First-principles data

Calculations on S on Si's site next to interstitial Ni in diamond cubic Si (Fd-3m) (charge 0, Cs symmetry) with r2SCAN yield a length of the S–Ni bond at the defect center in a supercell of 64 lattice sites with single-k-point sampling of 2.179 angstrom and a net integrated spin magnetization of 0 μB.